Computed values

hydroxylated (101) face of α-cristobalite SiO2 with 4.9 OH nm⁻² present as single silanols, band of the O-H stretch of hydrogen-bonded OH bonded to Si (2 modes per cell) at the reacting site before the step Hf-O-H* + SiH(NMe2)3 → Hf-O-SiH(NMe2)2* + HNMe2 (earlier: HfCl4 binds at O-H and loses Cl as HCl, then H2O replaces the grafted group's Cl with OH, releasing HCl (three times)), computational cell 1.6 nm² in area by DFT (PBEsol) (remark: such values missed their lab check in r2SCAN+rVV10) -> harmonic band position averaged over modes with intensities as weights 3069 cm-1